{"compound": "Zn6S5Te", "space_group": "Cm", "method": "DFT (PBE)", "harmonic mean of the directional hole effective masses [m₀]": 0.318}
{"compound": "Mg2LaNbO6", "space_group": "Fm-3m", "method": "DFT (PBEsol)", "remark": "doubtful: the gap is so narrow that the bands may be inverted", "harmonic mean of the directional hole effective masses [m₀]": 0.752}
{"compound": "GeO8Si3", "space_group": "No. 71", "method": "DFT (PBEsol)", "harmonic mean of the directional hole effective masses [m₀]": 1.269}
{"compound": "N8Si5Ti", "space_group": "No. 166", "method": "GFN1-xTB (tight binding)", "harmonic mean of the directional hole effective masses [m₀]": 0.797, "Voigt–Reuss–Hill shear modulus [GPa]": 161.7, "Young's modulus (Voigt–Reuss–Hill average) [GPa]": 395.7, "elastic tensor component C11 [GPa]": 462.9, "elastic tensor component C12 [GPa]": 106.6}
{"compound": "BiGeS7Sb3", "space_group": "No. 156", "method": "rev-vdW-DF2", "harmonic mean of the directional hole effective masses [m₀]": 0.376}
{"compound": "Ga3InSe4", "space_group": "No. 156", "method": "PBE+D4", "harmonic mean of the directional hole effective masses [m₀]": 0.179}
{"compound": "CuInO8W2", "space_group": "No. 3", "method": "DFT (PBE)", "remark": "doubtful", "harmonic mean of the directional hole effective masses [m₀]": 3.111}
{"compound": "Al3AsSb2", "space_group": "No. 44", "method": "DFT (PBE)", "harmonic mean of the directional hole effective masses [m₀]": 0.178, "Voigt–Reuss–Hill shear modulus [GPa]": 31.80, "Young's modulus (Voigt–Reuss–Hill average) [GPa]": 79.83}
{"compound": "Hf3O8Ti", "space_group": "No. 115", "method": "r2SCAN meta-GGA", "remark": "doubtful", "harmonic mean of the directional hole effective masses [m₀]": 1.232}
{"compound": "AlN3ScY", "space_group": "No. 44", "method": "r2SCAN+rVV10", "harmonic mean of the directional hole effective masses [m₀]": 0.431}
{"compound": "F6Li2NbV", "space_group": "No. 146", "method": "r2SCAN meta-GGA", "remark": "doubtful", "harmonic mean of the directional hole effective masses [m₀]": 2.946}
{"compound": "Li3Nb2O9Ta", "space_group": "No. 8", "method": "rSCAN", "harmonic mean of the directional hole effective masses [m₀]": 1.628}
{"compound": "Zr4S7Se", "space_group": "R3m", "method": "DFT (PBE)", "harmonic mean of the directional hole effective masses [m₀]": 0.504, "Voigt–Reuss–Hill shear modulus [GPa]": 26.13, "Young's modulus (Voigt–Reuss–Hill average) [GPa]": 64.04, "elastic tensor component C11 [GPa]": 76.22, "elastic tensor component C12 [GPa]": 21.02}
{"compound": "CaSSeZn", "space_group": "No. 156", "method": "DFT (PBEsol)", "harmonic mean of the directional hole effective masses [m₀]": 0.477}
{"compound": "BeS2", "space_group": "No. 66", "system": "+4.5% biaxial strain parallel to (001)", "method": "PBE+D3", "harmonic mean of the directional hole effective masses [m₀]": 0.311}
{"compound": "PbCdBr4", "system": "sheet", "method": "DFT (PBE)", "harmonic mean of the directional hole effective masses [m₀]": 1.123}